DFT results

Formula; Theory; Remark; Segregation energy referenced to the solute's lowest-energy site in bulk Rh (negative values favor segregation) [eV]
Al diffusion along the Σ5 (001) twist grain boundary in fcc Rh; RPBE; the same calculation in r2SCAN missed its lab check; -0.14